compound & symmetry & functional & result \\
\hline
SiSn & Cm & PBE & calculated band gap 0.00 eV \\
ZnMg & P4/mmm & PBEsol & lowest optical phonon at the zone centre (negative if imaginary) 211.0 cm⁻¹ \\